{"compound": "CuInCrS4", "space_group": "Imma", "system": "Ag substituting for Cu, 1 in 4", "method": "r²SCAN+rVV10", "electronic density of states near the Fermi level (within about 0.4 eV) [states/eV per atom]": 0.503, "DOS spin polarization near EF [%]": 46.50, "net spin magnetization integrated over the cell [μ_B]": 8.344, "maximum site-projected spin moment [μ_B]": 2.796}
{"compound": "cubic CoAsTe", "space_group": "P2_13, cubic", "system": "(001) face, 14.8 Å thick film", "method": "r²SCAN+rVV10", "CBM depth below vacuum [eV]": 4.7}
{"compound": "BaInGe", "space_group": "P3m1", "system": "(11-20) surface, 6.8 Å film", "method": "r2SCAN meta-GGA", "surface energy per unit area [J/m^2]": 0.6}
{"compound": "Co3Fe2", "system": "(0001)-oriented slab, ~8 Å slab cut parallel to {111} of the cubic parent structure, with Ni occupying the outermost Co sites", "method": "DFT (PBEsol)", "electronic density of states near the Fermi level (within about 0.2 eV) [states/eV per atom]": 0.944, "DOS spin polarization near EF [%]": -70.55, "maximum site-projected spin moment [μ_B]": 2.798}
{"compound": "L12 InAg3", "system": "substitutional Sr impurity at the Ag site (Sr_Ag), 1 out of 24", "method": "r2SCAN meta-GGA", "electronic density of states near the Fermi level (within about 0.4 eV) [states/eV per atom]": 0.326}
{"compound": "tetragonal LaBaO", "space_group": "P4/nmm, tetragonal", "system": "substitutional C impurity at the O site (C_O), 1 out of 8", "method": "r2SCAN meta-GGA", "energy of substitution [eV]": 5.8}
{"compound": "monoclinic Mo3Ti4", "space_group": "Cm, monoclinic", "system": "(010) face, 7.9 Å thick film", "method": "DFT (PBEsol)", "electronic density of states near the Fermi level (within about 0.2 eV) [states/eV per atom]": 1.237}
{"compound": "orthorhombic IrNb", "space_group": "Pmma, orthorhombic", "system": "substitutional Ta impurity at the Nb site (Ta_Nb) (site 1 of 2), 1 out of 12", "method": "TM", "electronic density of states near the Fermi level (within about 0.4 eV) [states/eV per atom]": 0.859}